First-principles data

Task: estimate the PBE0 result for NaLiCu2Se2 (Immm) (+2% biaxial strain in the (001) plane).
Answer: calculated minimum direct energy gap 2.671 eV

Task: estimate the HSE06 result for SnWO5 (Pmc21) (biaxial ε∥ = +1%, (100) plane).
Answer: calculated minimum direct energy gap 4.270 eV